Simulation summary

According to r2SCAN+rVV10//rev-vdW-DF2, the elementary step Al(CH3)Br2* + * → AlBr2* + CH3* on Al-terminated Al3Ta(110) (remark: this method puts whole depositions too far uphill) has a reaction energy relative to isolated adsorbed species, without coadsorbate interactions of 0.66 eV.

According to rev-vdW-DF2, the reaction CH2CO* + O* → CHCO* + OH* on Ru(10-15) (remark: not checked against measurements) has a reaction energy relative to isolated adsorbed species, without coadsorbate interactions of 0.04 eV.

At the rev-vdW-DF2 level, the surface reaction SiH2I2_ads → SiH2I_ads + I_ads on single-crystal Cu(111) (remark: not checked against measurements; an adsorbate has partly split) shows a reaction energy relative to isolated adsorbed species, without coadsorbate interactions of -0.06 eV.

At the r2SCAN+rVV10 level, the reaction Ge-H* + Si2H6 → Ge-SiH3* + SiH4 on Si0.5Ge0.5(100)-(2×1) with the dangling bond of each dimer atom saturated by one H (simulation cell cross-section 1.22 nm²) (remark: not checked against measurements; one random arrangement of the alloy) shows a reaction energy with the products still adsorbed, referenced to the separated reactants of -0.59 eV, an overall energy change of reaction from isolated reactants to isolated products of -0.41 eV and an energy required to desorb the gaseous product of 0.18 eV.

According to r2SCAN+rVV10//rev-vdW-DF2, the surface reaction Al(CH3)3(ads) + WOCl4(ads) → Al(CH3)3Cl(ads) + WOCl3(ads) on W(110) (remark: this method puts whole depositions too far uphill; a bond is so stretched that an adsorbate may be little more than its pieces) has a reaction energy relative to isolated adsorbed species, without coadsorbate interactions of -1.27 eV.

According to RPBE//r2SCAN+rVV10, the reaction AcOH → OAc* + H* (by O-H scission; AcOH = acetic acid) on native-oxide model for ruthenium consisting of a disordered RuO2 layer on Ru(0001) with 3.8 OH per square nanometre (simulation cell cross-section 1.57 nm²) (remark: not checked against measurements; its electronic state is in doubt; one patch of a glass that a learned potential made) has a reaction energy with the products still adsorbed, referenced to the separated reactants of -0.06 eV.

At the optB88-vdW//rev-vdW-DF2 level, the reaction Ti(CH3NCH2)(N(CH3)2)Cl2* → Ti(N(CH3)2)Cl2* + CH3NCH2* on Al-terminated Al3Ti(110) (remark: this method puts whole depositions too far uphill) shows a reaction energy relative to isolated adsorbed species, without coadsorbate interactions of 0.20 eV.

According to RPBE//r2SCAN+rVV10, the etch step (*Si)2SiF2 + H(g) → (*Si)SiHF2 + *Si• (H• breaking the Si-Si back bond; once the site has reacted with 1 F2) on (2×1) Si(100) with F on every dimer atom, one each (1.18 nm^2 surface supercell) (remark: not checked against measurements; its electronic state is in doubt) has a product energy relative to the isolated reactants, at the most favourable site found of -1.26 eV.

According to optB88-vdW//rev-vdW-DF2, NH2(ads) → NH(ads) + H(ads) on Al-terminated γ-TiAl(110) (remark: not checked against measurements) has a reaction energy relative to isolated adsorbed species, without coadsorbate interactions of -0.65 eV.

According to RPBE//rev-vdW-DF2, the IrSi(011) surface reaction cyclo[C(CH2CH3)(SiI2)CHCHCHCH]* → cyclo[C(CH2CH3)(SiI)CHCHCHCH]* + I* (silicon termination, unit cell with b < a < c) (remark: not checked against measurements) has a reaction energy relative to isolated adsorbed species, without coadsorbate interactions of -0.33 eV.

According to rev-vdW-DF2//r2SCAN+rVV10, the reaction [C5H7O2]* + Mo(PhEt)2 → [C5H7O2]Mo(PhEt)* + PhEt (Mo(PhEt)2 = bis(ethylbenzene)molybdenum) at a full inhibitor layer of acetylacetone (enol) (bound by Hacac → C5H7O2* + ½ H2; 3.3 per nm²), less one molecule per cell, on clean Mo(110) surface (simulation cell cross-section 1.54 nm²) (remark: not checked against measurements; a spectator ligand has slipped on or left its metal) has a reaction energy with the products still adsorbed, referenced to the separated reactants of -0.29 eV.

According to rev-vdW-DF2, the decomposition of adsorbed C6H6 to an adsorbed CCHCHCHCHCH ring and an adsorbed hydrogen atom on Rh(211) (remark: not checked against measurements) has a reaction energy relative to isolated adsorbed species, without coadsorbate interactions of 0.23 eV.

According to r2SCAN+rVV10, the reaction Si-C + HBr → Si-Br + H-C of one molecule with one Si-C bond in SiBCN glass (H atomic fraction 8%, model stoichiometry Si28B24N54C8H10) (mean from a sample of 2 typical bonds) (remark: this method missed its lab check on reaction energies; the glass is a bond-switching model; this glass's gap and easiest reactions may be those of defects; many such bonds gave no path) has a reaction energy ΔE referenced to the isolated molecule and the bare glass, negative if favorable of -0.84 eV.

According to r2SCAN+rVV10//rev-vdW-DF2, SiH2I2_ad → SiH2I_ad + I_ad on PtSi (011) (Si-terminated, axes b < a < c) (remark: not checked against measurements) has a reaction energy relative to isolated adsorbed species, without coadsorbate interactions of -1.73 eV.

According to RPBE//r2SCAN+rVV10, the reaction N-H* + N-SiH(NMe2)2* → (N)2SiH(NMe2)* + HNMe2 (later ligand exchange; following N-H* + SiH(NMe2)3 → N-SiH(NMe2)2* + HNMe2; the grafted Si is bonded to one NH of the surface) on (0001) surface of β-Si3N4 covered by 6.0 NH2 and 6.0 NH per nm² (periodic surface cell, 1.50 nm²) (remark: not checked against measurements) has an energy of reaction to the separated products, best of the sites examined of 0.57 eV.

According to r2SCAN+rVV10//rev-vdW-DF2, the reaction cyclo[CH(SiI2)CHCHCHCH]* → cyclo[CH(SiI)CHCHCHCH]* + I* on Si-terminated TiSi(210) (axes b < c < a) (remark: not checked against measurements) has a reaction energy relative to isolated adsorbed species, without coadsorbate interactions of -0.06 eV.